Simulation summary

A complex of hafnium on the silicon site and sulfur on the oxygen site in low quartz (SiO$_{2}$) (charge -1, spin 1/2, about C1 symmetry, nucleus: O with 2 Si at 1.60 to 1.64 Å, 3.46 Å from the atom with the most spin) was studied in r2SCAN on HSE06 geometries (remark: this charge is never the stable one; in a test radical the isotropic part was over 25% off the all-electron value), where its ¹⁷O A$_{iso}$ equals -99.6 MHz and its ¹⁷O anisotropic HFCC A$_{aniso}$ (A∥ = A$_{iso}$ + 2A_aniso) equals -4.20 MHz.